Bi6ZnO8(SO4)2 (No. 5) by r2SCAN shifted to the HSE06 gap + SOC => long-wavelength refractive index 2.10, ε∞ 4.43, refractive index at 589 nm 2.17, birefringence in the long-wavelength limit 0.131, Δn(589 nm) 0.150, Abbe number 23
LiInP2O7 (lithium indium diphosphate) (No. 4) by r2SCAN shifted to the HSE06 gap => long-wavelength refractive index 1.59, ε∞ 2.54, refractive index at 589 nm 1.61, birefringence in the long-wavelength limit 0.017, Δn(589 nm) 0.018, Abbe number 73
MnMo2Se4S2 (Cc) by r2SCAN+rVV10 shifted to the HSE06 gap => long-wavelength refractive index 3.62, ε∞ 13.1, refractive index at 589 nm 4.34, birefringence in the long-wavelength limit 0.577, Δn(589 nm) 1.576, threshold energy for direct absorption of 1 per micrometer 1.16 eV
K2BiAuCl6 (P1) by r2SCAN+rVV10 shifted to the HSE06 gap => long-wavelength refractive index 1.86, ε∞ 3.44, refractive index at 589 nm 1.91, birefringence in the long-wavelength limit 0.105, Δn(589 nm) 0.114, Abbe number 22
LiCu3Br4 (I-42m) by r2SCAN shifted to the HSE06 gap => long-wavelength refractive index 1.97, ε∞ 3.86, refractive index at 589 nm 2.03, birefringence in the long-wavelength limit 0.001, Δn(589 nm) 0.001, Abbe number 16
C15H18Cl2S2 (C2/c) by r2SCAN+rVV10 shifted to the HSE06 gap => long-wavelength refractive index 1.80, ε∞ 3.24, refractive index at 589 nm 1.84, birefringence in the long-wavelength limit 0.168, Δn(589 nm) 0.192, Abbe number 26
YbClF (No. 129) by r2SCAN shifted to the HSE06 gap => long-wavelength refractive index 1.86, ε∞ 3.47, refractive index at 589 nm 1.91, birefringence in the long-wavelength limit 0.067, Δn(589 nm) 0.083, Abbe number 23
SrInPaO5 (C2/c) by r2SCAN shifted to the HSE06 gap => long-wavelength refractive index 1.88, ε∞ 3.54, refractive index at 589 nm 1.92, birefringence in the long-wavelength limit 0.016, Δn(589 nm) 0.014, Abbe number 34
C14H10F6N2 (No. 2) by r2SCAN+rVV10 shifted to the HSE06 gap => long-wavelength refractive index 1.65, ε∞ 2.71, refractive index at 589 nm 1.68, birefringence in the long-wavelength limit 0.266, Δn(589 nm) 0.320, Abbe number 24
ordered Rb2Se0.8S0.2 (No. 87) by r2SCAN+rVV10 shifted to the HSE06 gap => long-wavelength refractive index 1.81, ε∞ 3.28, refractive index at 589 nm 1.90, birefringence in the long-wavelength limit 0.000, Δn(589 nm) 0.000, Abbe number 11
K3Ba2NpS6 (No. 12) by r2SCAN+rVV10 shifted to the HSE06 gap => long-wavelength refractive index 2.15, ε∞ 4.61, refractive index at 589 nm 2.40, birefringence in the long-wavelength limit 0.112, Δn(589 nm) 0.186, threshold energy for direct absorption of 1 per micrometer 2.18 eV
MgMn2Br6 (No. 12) by r2SCAN+U+rVV10 shifted to the HSE06 gap => long-wavelength refractive index 1.91, ε∞ 3.64, refractive index at 589 nm 1.95, birefringence in the long-wavelength limit 0.040, Δn(589 nm) 0.044, Abbe number 32
Pd2P2O7 (palladium pyrophosphate) (No. 12) by r2SCAN shifted to the HSE06 gap => long-wavelength refractive index 1.93, ε∞ 3.73, refractive index at 589 nm 2.01, birefringence in the long-wavelength limit 0.350, Δn(589 nm) 0.422, Abbe number 13
BiGaTe (Cm) by r2SCAN+rVV10 shifted to the HSE06 gap => long-wavelength refractive index 4.23, ε∞ 17.9, refractive index at 589 nm 4.41, birefringence in the long-wavelength limit 0.529, Δn(589 nm) 1.358, threshold energy for direct absorption of 1 per micrometer 0.90 eV
K2BeSnS4 (No. 82) by r2SCAN+rVV10 shifted to the HSE06 gap => long-wavelength refractive index 2.16, ε∞ 4.67, refractive index at 589 nm 2.27, birefringence in the long-wavelength limit 0.127, Δn(589 nm) 0.137, Abbe number 14
KNpTiO5 (No. 15) by r2SCAN shifted to the HSE06 gap => long-wavelength refractive index 1.95, ε∞ 3.82, refractive index at 589 nm 2.02, birefringence in the long-wavelength limit 0.137, Δn(589 nm) 0.182, threshold energy for direct absorption of 1 per micrometer 2.98 eV
Na2Pb3Cl8 (No. 12) by r2SCAN+rVV10 shifted to the HSE06 gap => long-wavelength refractive index 1.90, ε∞ 3.61, refractive index at 589 nm 1.96, birefringence in the long-wavelength limit 0.016, Δn(589 nm) 0.018, Abbe number 23
C4H11N2O6P (P21) by r2SCAN+rVV10 shifted to the HSE06 gap => long-wavelength refractive index 1.56, ε∞ 2.43, refractive index at 589 nm 1.57, birefringence in the long-wavelength limit 0.055, Δn(589 nm) 0.059, Abbe number 62
MgGaF5 (No. 20) by r2SCAN shifted to the HSE06 gap => long-wavelength refractive index 1.43, ε∞ 2.05, refractive index at 589 nm 1.44, birefringence in the long-wavelength limit 0.007, Δn(589 nm) 0.007, Abbe number 110
La5O4(SeO3)2Cl3 (No. 12) by r2SCAN shifted to the HSE06 gap => long-wavelength refractive index 1.89, ε∞ 3.58, refractive index at 589 nm 1.93, birefringence in the long-wavelength limit 0.095, Δn(589 nm) 0.101, Abbe number 40
CeNF (No. 129) by r2SCAN shifted to the HSE06 gap => long-wavelength refractive index 2.59, ε∞ 6.70, refractive index at 589 nm 3.00, birefringence in the long-wavelength limit 0.289, Δn(589 nm) 0.447, threshold energy for direct absorption of 1 per micrometer 2.56 eV
Cs2SbBr5 (I4mm) by r2SCAN+rVV10 shifted to the HSE06 gap => long-wavelength refractive index 1.93, ε∞ 3.72, refractive index at 589 nm 2.01, birefringence in the long-wavelength limit 0.164, Δn(589 nm) 0.210, Abbe number 15
Tl2ZrSeS2 (No. 11) by r2SCAN+rVV10 shifted to the HSE06 gap => long-wavelength refractive index 3.04, ε∞ 9.24, refractive index at 589 nm 3.50, birefringence in the long-wavelength limit 0.096, Δn(589 nm) 0.288, threshold energy for direct absorption of 1 per micrometer 1.68 eV
KLiAgCl3 (P21/m) by r2SCAN+rVV10 shifted to the HSE06 gap => long-wavelength refractive index 1.72, ε∞ 2.97, refractive index at 589 nm 1.75, birefringence in the long-wavelength limit 0.026, Δn(589 nm) 0.029, Abbe number 40
NaTl2Br3 (No. 71) by r2SCAN+rVV10 shifted to the HSE06 gap => long-wavelength refractive index 2.07, ε∞ 4.30, refractive index at 589 nm 2.17, birefringence in the long-wavelength limit 0.077, Δn(589 nm) 0.095, Abbe number 15
Dy3BiO7 (Cmcm) by r2SCAN shifted to the HSE06 gap => long-wavelength refractive index 2.06, ε∞ 4.24, refractive index at 589 nm 2.13, birefringence in the long-wavelength limit 0.070, Δn(589 nm) 0.079, Abbe number 18
Li2DySbS4 (P2/m) by r2SCAN shifted to the HSE06 gap => long-wavelength refractive index 2.79, ε∞ 7.79, refractive index at 589 nm 3.11, birefringence in the long-wavelength limit 0.193, Δn(589 nm) 0.293, threshold energy for direct absorption of 1 per micrometer 2.50 eV
Ga6Cr4Se15 (No. 8) by r2SCAN shifted to the HSE06 gap => long-wavelength refractive index 3.12, ε∞ 9.70, refractive index at 589 nm 3.29, birefringence in the long-wavelength limit 0.348, Δn(589 nm) 0.363, threshold energy for direct absorption of 1 per micrometer 0.78 eV
Pb3O2Br2 (No. 62) by r2SCAN+rVV10 shifted to the HSE06 gap => long-wavelength refractive index 2.28, ε∞ 5.19, refractive index at 589 nm 2.39, birefringence in the long-wavelength limit 0.034, Δn(589 nm) 0.053, Abbe number 15
C32H40N2O4 (No. 1) by r2SCAN+rVV10 shifted to the HSE06 gap => long-wavelength refractive index 1.73, ε∞ 2.99, refractive index at 589 nm 1.78, birefringence in the long-wavelength limit 0.264, Δn(589 nm) 0.327, Abbe number 19
LaSbO2Se (No. 63) by r2SCAN shifted to the HSE06 gap => long-wavelength refractive index 2.61, ε∞ 6.82, refractive index at 589 nm 2.79, birefringence in the long-wavelength limit 0.151, Δn(589 nm) 0.191, Abbe number 12
TlHS4 (P-1) by r2SCAN+rVV10 shifted to the HSE06 gap => long-wavelength refractive index 2.32, ε∞ 5.40, refractive index at 589 nm 2.50, birefringence in the long-wavelength limit 0.345, Δn(589 nm) 0.493, threshold energy for direct absorption of 1 per micrometer 2.72 eV